DFT results

r2SCAN+rVV10 run on Ba1 Se3 Ti1 (space group No. 36) finished: absolute value of the nuclear quadrupole coupling constant of titanium = 16.0 MHz, frequency of the uppermost Ti NQR line = 3.39 MHz
DFT (r2SCAN) run on Al3 Au1 Ta2 (space group No. 194) finished: imaginary part of the interband dielectric function at 3 eV = 16, imaginary part of the interband dielectric function at 5 eV = 11
DFT (r2SCAN) run on Ru1 Ta2 Zr1 (space group No. 71) finished: theoretical band gap = 0.00 eV
DFT (r2SCAN) run on As1 Cd1 P1 Si1 (space group No. 24) finished: bulk modulus = 75 GPa